| formula | symmetry | theory | remark | energy relative to the Pmc21 structure [meV/atom] |
|---|---|---|---|---|
| Cd2SeTe | P-4m2 | GGA-PBEsol | - | 0.98 |
| CuAu-ordered Ga0.5Al0.5As | P-4m2, no. 115 | PBEsol+D3(BJ) | - | -7.88 |
| InAlN2 | I-42d | r²SCAN+rVV10 | doubtful: it includes the strain energy of another functional's geometry | -5.49 |